Computed values

| crystal | case | functional | remark | result |
|---|---|---|---|---|
| amorphous Ga-Zn oxide (Ga:Zn = 1:5) | O atom (bonded to 1 Ga and 3 Zn; 3.33 Å from the defect) at interstitial H (charge +1; as a hydroxyl; nearest metals Ga at 2.5 Å, Zn at 2.6 Å, Zn at 2.9 Å, Zn at 2.9 Å and Zn at 3.0 Å) | DFT (r2SCAN) | such values missed their lab check; a learned potential made the glass | ¹⁷O quadrupolar coupling constant C_Q 2.61 MHz; η (EFG) 0.88 |
| amorphous In-Zn-O with In:Zn = 1:5 | O atom (bonded to 2 In and 2 Zn; 2.94 Å from the defect) at an O vacancy (charge 0; the missing O was bonded to 2 In and 2 Zn; nearest metals In at 1.5 Å, Zn at 2.0 Å, In at 2.5 Å, Zn at 2.5 Å and Zn at 3.3 Å) | HSE06 on r2SCAN geometries | such values missed their lab check; a learned potential made the glass; includes a lasting rearrangement of the glass; the sign means little, as η is near 1 | ¹⁷O quadrupolar coupling constant C_Q -1.90 MHz |
| amorphous InGaZnO_x (In/Ga/Zn molar ratio 1/4/1) | O atom (bonded to 3 Ga and 1 Zn; to 2 Ga and 1 Zn without the defect; 3.34 Å from the defect) at interstitial H (charge -1; as a hydroxyl; nearest metals Ga at 2.5 Å, Zn at 2.5 Å, Ga at 2.5 Å, Ga at 2.5 Å and Ga at 2.7 Å) | LAK on r2SCAN geometries | such values missed their lab check; a learned potential made the glass; metals trap two of the electrons, and in HSE06 such forms are almost never as stable as charge +1; includes a lasting rearrangement of the glass | ¹⁷O quadrupolar coupling constant C_Q -1.83 MHz |
| amorphous In-Zn-O with In:Zn = 2:1 | O atom (bonded to 4 Zn; 3.65 Å from the defect) at interstitial H (charge +1; as a hydroxyl; nearest metals Zn at 2.4 Å, Zn at 2.5 Å, Zn at 2.5 Å, In at 2.8 Å and Zn at 2.9 Å) | DFT (r2SCAN) | such values missed their lab check; a learned potential made the glass | ¹⁷O quadrupolar coupling constant C_Q 2.08 MHz; η (EFG) 0.54 |
| amorphous In-Ga-O with In:Ga = 2:1 | O atom (bonded to 2 In and 2 Ga; 3.22 Å from the defect) at an O vacancy holding one H (charge +1; as H on metal; the missing O was bonded to 2 In and 1 Ga; nearest metals Ga at 1.9 Å, In at 2.3 Å, In at 2.6 Å, In at 3.2 Å and In at 3.4 Å) | HSE06 on r2SCAN geometries | such values missed their lab check; a learned potential made the glass | ¹⁷O quadrupolar coupling constant C_Q -2.32 MHz |
| amorphous InGaZnO_x (In/Ga/Zn molar ratio 3/1/1) | O atom (bonded to 4 In; 3.16 Å from the defect) at interstitial H (charge -1; as H on metal; nearest metals Zn at 1.9 Å, In at 1.9 Å, In at 2.1 Å, In at 3.1 Å and In at 3.2 Å) | LAK on r2SCAN geometries | such values missed their lab check; a learned potential made the glass; usually not the lowest form at this charge; includes a lasting rearrangement of the glass | ¹⁷O quadrupolar coupling constant C_Q 3.56 MHz |
| Ga₂O₃ in the amorphous state | O atom (bonded to 3 Ga; 3.46 Å from the defect) at interstitial H (charge +1; as a hydroxyl; nearest metals Ga at 2.4 Å, Ga at 2.5 Å, Ga at 3.0 Å, Ga at 3.1 Å and Ga at 3.2 Å) | HSE06 on r2SCAN geometries | such values missed their lab check; a learned potential made the glass | ¹⁷O quadrupolar coupling constant C_Q 5.18 MHz |
| amorphous Ga-Zn-O with Ga:Zn = 1:1 | O atom (bonded to 2 Ga and 1 Zn at 1.85 to 2.00 Å), quenched, defect-free, sample ID 5 | HSE06 on r2SCAN geometries | such values missed their lab check; a learned potential made the glass; the sign means little, as η is near 1 | ¹⁷O quadrupolar coupling constant C_Q -4.11 MHz |
| low-density a-InGaZnO₄ model with ρ = 4.75 g·cm⁻³ | O atom (bonded to 2 In and 1 Ga; 3.32 Å from the defect) at an O vacancy holding one H (charge +1; as H on metal; the missing O was bonded to 2 In and 1 Ga; nearest metals Ga at 1.7 Å, In at 2.2 Å, In at 2.3 Å, Ga at 3.0 Å and Zn at 3.1 Å) | HSE06 on r2SCAN geometries | such values missed their lab check; a learned potential made the glass; the sign means little, as η is near 1 | ¹⁷O quadrupolar coupling constant C_Q -4.59 MHz |
| amorphous InGaZnO_x (In/Ga/Zn molar ratio 5/1/6) | O atom (bonded to 3 In; 3.56 Å from the defect) at interstitial H (charge -1; as H on metal; nearest metals Zn at 1.6 Å, In at 2.0 Å, In at 3.3 Å, In at 3.3 Å and Zn at 3.4 Å) | DFT (r2SCAN) | such values missed their lab check; a learned potential made the glass; usually not the lowest form at this charge | ¹⁷O quadrupolar coupling constant C_Q 4.85 MHz; η (EFG) 0.46 |
| amorphous In-Ga-O with In:Ga = 1:5 | O atom (bonded to 1 In and 2 Ga; 3.67 Å from the defect) at interstitial H (charge -1; as a hydroxyl; nearest metals Ga at 2.3 Å, Ga at 2.7 Å, Ga at 2.7 Å, Ga at 2.7 Å and In at 2.8 Å) | LAK on r2SCAN geometries | such values missed their lab check; a learned potential made the glass; metals trap two of the electrons, and in HSE06 such forms are almost never as stable as charge +1; includes a lasting rearrangement of the glass | ¹⁷O quadrupolar coupling constant C_Q 4.06 MHz |
| amorphous InGaZnO_x (In/Ga/Zn molar ratio 3/2/1) | O atom (bonded to 3 In and 1 Zn; 3.38 Å from the defect) at an O vacancy (charge 0; the missing O was bonded to 1 In, 1 Ga and 2 Zn; nearest metals In at 1.7 Å, Zn at 1.9 Å, Zn at 2.2 Å, Ga at 2.6 Å and In at 3.6 Å) | HSE06 on r2SCAN geometries | such values missed their lab check; a learned potential made the glass; includes a lasting rearrangement of the glass | ¹⁷O quadrupolar coupling constant C_Q -2.81 MHz |
| amorphous InGaZnO_x (In/Ga/Zn molar ratio 1/3/6) | O atom (bonded to 1 Ga and 3 Zn; 2.92 Å from the defect) at an O vacancy (charge 0; the missing O was bonded to 2 Ga and 1 Zn; nearest metals Ga at 1.5 Å, Ga at 1.6 Å, Zn at 2.4 Å, Ga at 3.3 Å and Zn at 3.5 Å) | LAK on r2SCAN geometries | such values missed their lab check; a learned potential made the glass | ¹⁷O quadrupolar coupling constant C_Q 2.56 MHz |
| amorphous In-Ga-Zn oxide (In:Ga:Zn = 2:1:2) | O atom (bonded to 1 In, 1 Ga and 1 Zn; 3.97 Å from the defect) at an O vacancy holding one H (charge +1; as H on metal; the missing O was bonded to 1 In, 1 Ga and 1 Zn; nearest metals Ga at 1.9 Å, Zn at 2.2 Å, Zn at 2.7 Å, In at 3.0 Å and Ga at 3.7 Å) | HSE06 on r2SCAN geometries | such values missed their lab check; a learned potential made the glass; the sign means little, as η is near 1 | ¹⁷O quadrupolar coupling constant C_Q -3.85 MHz |
| amorphous Ga-Zn oxide (Ga:Zn = 5:1) | O atom (bonded to 2 Ga and 1 Zn; 3.27 Å from the defect) at an O vacancy (charge +2; the missing O was bonded to 3 Ga; nearest metals Ga at 2.6 Å, Ga at 2.7 Å, Ga at 2.8 Å, Ga at 3.0 Å and Ga at 3.4 Å) | LAK on r2SCAN geometries | such values missed their lab check; a learned potential made the glass; the sign means little, as η is near 1 | ¹⁷O quadrupolar coupling constant C_Q -5.18 MHz |
| amorphous InGaZnO_x (In/Ga/Zn molar ratio 2/1/3) | O atom (bonded to 1 In, 1 Ga and 2 Zn; 2.87 Å from the defect) at interstitial H (charge -1; as a hydroxyl; nearest metals Zn at 2.4 Å, Ga at 2.4 Å, In at 2.6 Å, In at 2.8 Å and Zn at 3.0 Å) | HSE06 on r2SCAN geometries | such values missed their lab check; a learned potential made the glass; metals trap two of the electrons, and in HSE06 such forms are almost never as stable as charge +1 | ¹⁷O quadrupolar coupling constant C_Q -3.45 MHz |
| amorphous In-Ga-O with In:Ga = 1:1 | O atom (bonded to 1 In and 2 Ga; to 3 Ga without the defect; 1.50 Å from the defect) at an O vacancy (charge +2; the missing O was bonded to 1 In and 2 Ga; nearest metals Ga at 1.7 Å, Ga at 1.8 Å, In at 2.1 Å, Ga at 2.9 Å and Ga at 3.2 Å) | DFT (r2SCAN) | such values missed their lab check; a learned potential made the glass; includes a lasting rearrangement of the glass | ¹⁷O quadrupolar coupling constant C_Q 3.93 MHz; η (EFG) 0.54 |
| amorphous In-Zn-O with In:Zn = 1:3 | O atom (bonded to 1 In and 3 Zn; 3.87 Å from the defect) at interstitial H (charge +1; as a hydroxyl; nearest metals Zn at 2.4 Å, Zn at 2.5 Å, Zn at 2.7 Å, In at 2.8 Å and Zn at 3.0 Å) | LAK on r2SCAN geometries | such values missed their lab check; a learned potential made the glass | ¹⁷O quadrupolar coupling constant C_Q 0.69 MHz |
| amorphous Ga-Zn-O with Ga:Zn = 2:1 | O atom (bonded to 3 Ga and 1 Zn; 3.11 Å from the defect) at an O vacancy holding two H (charge +2; as one H on metal and a hydroxyl; the missing O was bonded to 2 Ga and 1 Zn; nearest metals Ga at 1.7 Å, Zn at 2.0 Å, Ga at 2.5 Å, Zn at 2.9 Å and Ga at 3.1 Å) | LAK on r2SCAN geometries | such values missed their lab check; a learned potential made the glass; includes a lasting rearrangement of the glass | ¹⁷O quadrupolar coupling constant C_Q -1.67 MHz |
| amorphous In-Ga-O with In:Ga = 1:2 | O atom (bonded to 3 Ga; to 1 In and 2 Ga without the defect; 3.91 Å from the defect) at an O vacancy holding one H (charge -1; as H on metal; the missing O was bonded to 3 In and 1 Ga; nearest metals Ga at 1.8 Å, In at 2.2 Å, In at 2.4 Å, In at 2.7 Å and Ga at 2.8 Å) | DFT (r2SCAN) | such values missed their lab check; a learned potential made the glass; metals trap two of the electrons, and in HSE06 such forms are almost never as stable as charge +1; includes a lasting rearrangement of the glass | ¹⁷O quadrupolar coupling constant C_Q 5.67 MHz; η (EFG) 0.45 |
| In₂O₃ in the amorphous state | O atom (bonded to 4 In at 2.19 to 2.27 Å), quenched, defect-free, sample ID 5 | HSE06 on r2SCAN geometries | such values missed their lab check; a learned potential made the glass | ¹⁷O quadrupolar coupling constant C_Q 0.78 MHz |
| amorphous In-Zn oxide (In:Zn = 5:1) | O atom (bonded to 4 In at 2.15 to 2.26 Å), defect-free, quenched sample 6 | HSE06 on r2SCAN geometries | such values missed their lab check; a learned potential made the glass | ¹⁷O quadrupolar coupling constant C_Q 2.43 MHz |
| amorphous In-Ga-O with In:Ga = 3:1 | O atom (bonded to 4 In; 3.45 Å from the defect) at an O vacancy (charge 0; the missing O was bonded to 3 In; nearest metals In at 1.6 Å, In at 2.2 Å, In at 2.6 Å, In at 2.8 Å and Ga at 3.0 Å) | DFT (r2SCAN) | such values missed their lab check; a learned potential made the glass | ¹⁷O quadrupolar coupling constant C_Q -1.33 MHz; η (EFG) 0.81 |
| amorphous InGaZnO_x (In/Ga/Zn molar ratio 2/3/1) | O atom (bonded to 2 In and 2 Ga; to 1 In and 2 Ga without the defect; 3.34 Å from the defect) at an O vacancy holding one H (charge +1; as H on metal; the missing O was bonded to 1 In and 2 Ga; nearest metals Ga at 1.8 Å, In at 1.9 Å, Ga at 2.8 Å, Ga at 3.3 Å and Ga at 3.4 Å) | LAK on r2SCAN geometries | such values missed their lab check; a learned potential made the glass | ¹⁷O quadrupolar coupling constant C_Q -2.21 MHz |